RhGd<sub>6</sub>Cl<sub>10</sub> [P-1] | r2SCAN+rVV10 | average QTAIM charge of Gd: 1.73 e | average QTAIM charge of Rh: -2.59 e | average QTAIM charge of Cl: -0.78 e